Simulation summary

| Crystal | Space group | Case | Method | Remark | Smallest-magnitude principal value of the ²⁹Si hyperfine tensor [MHz] | ²⁹Si A-tensor principal component of second-largest magnitude [MHz] | Largest-magnitude principal component of A(²⁹Si) [MHz] |
|---|---|---|---|---|---|---|---|
| diamond cubic Si | Fd-3m | As on Si's site next to Zn on Si's site, charge +1, spin 1, about C3v symmetry, nucleus: Si with 4 Si at 2.36 to 2.37 Å, 5.94 Å from the atom with the most spin, mean of 6 alike | HSE06 | the ground state is unsure; probably depends on the cell's size; the isotropic part lacks core polarization | -1.44 | -1.62 | -8.69 |